TiRuSi in No. 46
functional: r²SCAN
heat of formation: -0.92 eV atom⁻¹

2H-silicon carbide, Ga substitutional on Si (Ga_Si)
functional: the study of a defect (r²SCAN, against HSE06's band edges)
E_f(defect) at EF = (EV + EC)/2 for the most favorable chemical potentials: 1.12 eV

TiMoN2 in No. 194
functional: r²SCAN
mass per unit volume: 7.27 g/cc
energy relative to competing phases: 125 meV/atom
cohesive energy (E_coh): 6.09 eV atom⁻¹
DOS at the Fermi level: 0.43 per eV per atom

Sr8Mn2FeN8 in No. 12
functional: r²SCAN
remark: the magnetic order is undecided
maximum atomic magnetic moment μ_max: 2.49 μB
magnetisation μ0M: 0.00 T
unsigned degree of spin polarisation at EF: 100 %
energy by which FM order is favored over the best competing order: -5 meV per magnetic atom

PtZr7O16 in P1
functional: r²SCAN
modulus of rigidity: 90 GPa
modulus of elasticity: 238 GPa

Y6In2N in Fm-3m
functional: r²SCAN
bulk modulus B: 63 GPa

Bi14PdBr16 in No. 2
functional: r²SCAN+rVV10
modulus of rigidity: 6 GPa
modulus of elasticity: 17 GPa

HfZr7 (010) in No. 71
functional: r²SCAN
remark: on the Zr side of (010), with the saddle 0.84 eV below the gas
dissociative adsorption barrier of gas-phase H2O (r2SCAN): 0.00 eV

Zr3O3N2 in No. 63, Lu substitutional on Zr (Lu_Zr)
functional: r²SCAN, against HSE06's band edges
depth of the donor charge transition level from the CBM: 3.35 eV
acceptor transition level relative to the valence band maximum: 0.73 eV
depth ΔE of the deepest defect level from the closer of Ec and Ev: 0.73 eV

Y2ZrO5 in Cmcm, ion: Cu, by: interstitial, directions: 1
functional: r²SCAN (on a learned potential's structures, which DFT didn't relax again where its forces were small, with any size correction from that potential's own relaxations)
diffusion barrier of interstitial copper along the most favourable path: 1.458 eV

LiMoO2(AsO4) in No. 33
functional: r²SCAN
net magnetization: 0.00 Bohr magnetons per atom

calcium tellurite in No. 4, start: r²SCAN
functional: GW (G₀W₀@r²SCAN)
calculated band gap Eg: 5.55 eV